{"compound": "NaLaTe2", "space_group": "R-3m", "method": "PBEsol", "bulk modulus B0 [GPa]": 29}
{"compound": "HfGeSi2O8", "space_group": "Immm", "method": "PBEsol", "remark": "without LO-TO splitting", "maximum zone-center phonon frequency (no LO-TO splitting) [cm⁻¹]": 913}
{"compound": "Co2PtNiSi4", "space_group": "Pm", "system": "+2.4% [010] uniaxial strain", "method": "PBEsol", "atomic volume [Å³/atom]": 12.5}
{"compound": "Zr5C2N3", "space_group": "C2/m", "method": "SevenNet-0 (machine-learned potential)", "remark": "without LO-TO splitting", "maximum zone-center phonon frequency (no LO-TO splitting) [cm⁻¹]": 579}